Computed values

scandium trialuminide in Pm-3m, cubic, Pd in solid solution, rich limits from the elemental reference phases or the onset of spontaneous vacancy formation, neglecting secondary compound phases; DFT-r2SCAN (remark: this method missed its lab check); equilibrium activation energy for diffusion by the Al vacancy mechanism, relative to its most stable site (Al-rich limit) 2.91 eV; equilibrium E_a for Al-vacancy-assisted diffusion from the ground-state site, Sc-rich 2.26 eV
copper dialuminide in I4/mcm, tetragonal, Mg in solid solution, rich limits from the elemental reference phases or the onset of spontaneous vacancy formation, neglecting secondary compound phases; PBEsol on r²SCAN geometries (remark: the same calculation in r2SCAN missed its lab check; this route is in doubt); equilibrium E_a for Al-vacancy-assisted diffusion from the ground-state site, Cu-rich 1.72 eV; equilibrium activation energy for diffusion by the Al vacancy mechanism, relative to its most stable site (Al-rich limit) 1.98 eV
titanium trialuminide in I4/mmm, tetragonal, Pd in solid solution, rich limits from the elemental reference phases or the onset of spontaneous vacancy formation, neglecting secondary compound phases; DFT-r2SCAN (remark: this method missed its lab check; this route is in doubt); equilibrium E_a for Al-vacancy-assisted diffusion from the ground-state site, Ti-rich 3.04 eV; equilibrium activation energy for diffusion by the Al vacancy mechanism, relative to its most stable site (Al-rich limit) 4.79 eV
NiAl in Pm-3m, dissolved Pt, rich limits set by the pure elements or spontaneous vacancies, ignoring other compounds; RPBE on r²SCAN geometries (remark: the same calculation in r2SCAN missed its lab check; this route is in doubt); equilibrium E_a for Al-vacancy-assisted diffusion from the ground-state site, Ni-rich 2.49 eV; equilibrium activation energy for diffusion by the Al vacancy mechanism, relative to its most stable site (Al-rich limit) 5.51 eV